orthorhombic Si2CN4 (silicon carbodiimide nitride) [Aea2], tungsten-for-silicon substitution (W_Si) | hybrid DFT (HSE06) (remark: spin-orbit coupling matters here, and is left out; less sure for a partly filled d or f shell; the host's gap may be too narrow) | transition level above valence band (+2/+1): 1.34 eV | transition level below conduction band (+2/+1): 4.45 eV | transition level above valence band (+1/0): 2.66 eV | transition level below conduction band (+1/0): 3.12 eV